Calculations on a Ga vacancy adjacent to interstitial H in zinc-blende GaP in F-43m (charge -1, spin 1/2, about Cs symmetry, nucleus: Ga with 4 P at 2.35 to 2.38 Å, 2.35 Å from the atom with the most spin) with PBEsol on HSE06 geometries (remark: the isotropic part lacks core polarization) yield an isotropic hf interaction constant a of ⁶⁹Ga of -31.3 MHz and a ⁶⁹Ga anisotropic hyperfine parameter b (A∥ = a + 2b) of -1.04 MHz.